* PbSnSi$_{3}$Ge$_{5}$ [P1]: LDA mean atomic volume 23.2 Å3/atom
* ordered GaSe$_{0.5}$S$_{0.5}$ [P$\bar{6}$m2]: LDA mean atomic volume 22.0 Å3/atom
* Sn$_{2}$Cu$_{3}$Ni$_{2}$Co [Pm]: LDA mean atomic volume 12.6 Å3/atom
* AlCoNi [F$\bar{4}$3m]: EAM (force field) mean atomic volume 15.3 Å3/atom
* NbK$_{3}$O$_{8}$ [I$\bar{4}$2m], (100)-plane biaxial strain: +3.6%: r²SCAN mean atomic volume 15.8 Å3/atom
* Co$_{8}$MoNb$_{2}$Ta [P3m1]: PBEsol (remark: doubtful) mean atomic volume 12.1 Å3/atom
* In$_{2}$CdMg$_{2}$SiO$_{8}$ [Cm]: rSCAN mean atomic volume 11.9 Å3/atom
* SnPBr [P3m1]: rVV10 mean atomic volume 27.5 Å3/atom
* Na2Bi2S3Se [Imm2], +1.6% uniaxial strain along [001]: PBE mean atomic volume 25.1 Å3/atom
* NbVO$_{4}$ [P$\bar{4}$2$_{1}$m], (110)-plane biaxial strain: -1.6%: CHGNet 0.3.0 (machine-learned potential) mean atomic volume 11.3 Å3/atom
* ordered BaZr$_{0.5}$Ti$_{0.5}$O$_{3}$ [P4/mmm], uniaxial strain ∥ [110]: +0.8%: rigid-ion Morse (force field) mean atomic volume 13.9 Å3/atom
* PtCo$_{2}$Fe [Pmm2]: EAM (force field) mean atomic volume 11.6 Å3/atom